First-principles data

compound	case	method	remark	off-centre shift of lanthanum relative to the lattice site [Å]
hexagonal GaN	substitutional lanthanum on the gallium site, defect charge +1, spin magnetic moment 1 μB	r2SCAN	rough, as its electronic state depends on the k-points	0.18